Simulation summary

crystal; space group; system; functional; result
MgCd2ZnSO3; Pm; +1.6% uniaxial strain along [010]; HLE16; theoretical Eg (direct) 2.344 eV
CuCdAlTe3; Cm; -; HISS; theoretical Eg (direct) 1.895 eV
PbPo; F-43m; -; HSE06; "theoretical Eg (direct) 1.268 eV; mh* (harmonic average over directions) 0.335 m_e"
FrYO2; P6_3/mmc; -; r²SCAN; theoretical Eg (direct) 3.481 eV
Mg2Ge4Te2SSe3; Cm; -; HSE06; theoretical Eg (direct) 0.639 eV
Hf2SnGeO8; Cmmm; -; GW (G0W0@r2SCAN); theoretical Eg (direct) 3.953 eV
BTeF; R3m; -; rev-vdW-DF2; theoretical Eg (direct) 2.652 eV
K2NaH2F; Cm; -1.2% equibiaxial strain in (001); DD-RSH-CAM; theoretical Eg (direct) 6.840 eV
MgInAlO4; R3m; [0001] axis strained uniaxially by +1%; MS0; theoretical Eg (direct) 3.408 eV
MgScNO; P4/mmm; at 10 GPa; HSEsol; theoretical Eg (direct) 1.791 eV
YHOSe; P2_1/m; -; TASK; theoretical Eg (direct) 4.120 eV
SrSeO4; I4_1/a; -2.25% equibiaxial strain in (001); HLE17; theoretical Eg (direct) 4.539 eV
Ca4N2HCl; R-3m; -; LDA (VWN); theoretical Eg (direct) 2.158 eV
HgGaBr4; P-1; -; evGW0@PBEsol; theoretical Eg (direct) 4.526 eV
AuAlTe2; R-3m; -; LDA; theoretical Eg (direct) 0.760 eV
CaMgPCl; R-3m; -; vdW-DF3-opt1; theoretical Eg (direct) 2.661 eV